First-principles data

Within hybrid DFT (HSE06), Zn3In2O6 [No. 160] (under biaxial strain of +3% in the (0001) plane) is found to have a calculated bandgap of 2.21 eV. In experiments on unstrained Zn3In2O6 (lamellar, wurtzite-type ZnO slabs interspersed with InO3 lamella, R-3m), the band gap is 2.6 eV.
Within HISS, BaAu2P4 [Fddd] (+1% biaxial strain in the (010) plane) is found to have a lowest ω_opt(Γ) (< 0 if imaginary) of 18.76 1/cm.
Within MS-PBEl, CdGaSbSe [R3m] (-2% biaxial strain in the (0001) plane) is found to have a calculated minimum direct band gap of 0.253 eV.
Zr2Ru3Si [No. 166] was studied in PET-OMat-S (machine-learned potential), where its cell volume per atom equals 16.2 Å^3/atom.